DFT results

PBEsol+D3(BJ) predicts that a (11-20)-oriented MgBC surface (P-6m2, hexagonal) (10.0 Å film) (remark: doubtful: it includes the strain energy of another functional's geometry) has a surface energy per unit area of 2.35 J/m^2. PET-MAD-S 1.6 (machine-learned potential) gives a (11-20)-oriented Si9C surface (R3m, rhombohedral) (7.4 Å film) a surface energy per unit area of 1.27 J/m^2. DFT-LDA gives a (100)-oriented ordered ZnS0.8Se0.2 surface (Imm2, orthorhombic) (7.7 Å film) (remark: doubtful: it includes the strain energy of another functional's geometry) a surface energy per unit area of 0.61 J/m^2. MS2 predicts that a (10-10)-oriented Hf2TiCN2 surface (P-3m1, trigonal) (5.5 Å film) (remark: doubtful: it includes the strain energy of another functional's geometry) has a surface energy per unit area of 2.98 J/m^2. SevenNet-l3i5 (machine-learned potential) predicts that a (001)-oriented MoAl12 surface (Im-3, cubic) (3.8 Å film) has a surface energy per unit area of 1.14 J/m^2. PET-OMAD-S (machine-learned potential) predicts that a (11-20)-oriented LuCuS2 surface (P3m1, trigonal) (3.8 Å film) has a surface energy per unit area of 0.57 J/m^2. MACE-MPA-0+D3(BJ) (machine-learned potential) predicts that the (10-10) surface of MgCdZnTe3 (P63mc) (7.7 Å film) has a surface energy per unit area of 0.34 J/m^2. PET-OMat-S (machine-learned potential) predicts that a (110)-oriented Li3Cd surface (Fm-3m, cubic) (7.0 Å film) has a surface energy per unit area of 0.57 J/m^2. PBE+D3(BJ) predicts that a (010)-oriented ordered Mg0.25Cd0.75O surface (Amm2, orthorhombic) (13.0 Å film) (remark: doubtful: it includes the strain energy of another functional's geometry) has a surface energy per unit area of 1.01 J/m^2. EAM (force field) gives a (110)-oriented TiCu2Al surface (P4mm, tetragonal) (6.2 Å film) a surface energy per unit area of 1.35 J/m^2. PET-OMat-S (machine-learned potential) gives a (010)-oriented cubic PdSe2 surface (12.5 Å film) a surface energy per unit area of 0.19 J/m^2. r2SCAN meta-GGA predicts that a (11-20)-oriented Cd2AsCl surface (P3m1, trigonal) (8.9 Å film) (remark: doubtful: it includes the strain energy of another functional's geometry) has a surface energy per unit area of 0.17 J/m^2. DFT (PBE) predicts that the (11-20) surface of Co3ZnSi5 (P3m1) (7.6 Å film) has a surface energy per unit area of 1.54 J/m^2. rSCAN gives the (010) surface of Ga2AsP (Cm) (11.7 Å film) (remark: doubtful: it includes the strain energy of another functional's geometry) a surface energy per unit area of 0.71 J/m^2. DFT-LDA predicts that the (10-10) surface of Ti2CrN3 (P-3m1) (7.7 Å film) (remark: doubtful: it includes the strain energy of another functional's geometry) has a surface energy per unit area of 3.15 J/m^2. DFT (PBEsol) predicts that a (0001)-oriented η-TiNi3 surface (P63/mmc, hexagonal) (18.5 Å film) has a surface energy per unit area of 2.39 J/m^2.